Computed values

Task: estimate the PET-OMATPES, in a cluster expansion on structures that the potential relaxed and DFT didn't result for Ni3Fe2Te2O12 (#146) (pair: Fe Ni).
Answer: energy of ordering from the cluster expansion of a machine-learned force field 18 meV/atom

Task: estimate the PET-OMATPES, in a cluster expansion on structures that the potential relaxed and DFT didn't result for Ca2MnOsO6 (#14) (pair: Mn Os).
Answer: energy of ordering from the cluster expansion of a machine-learned force field 0.0 meV/atom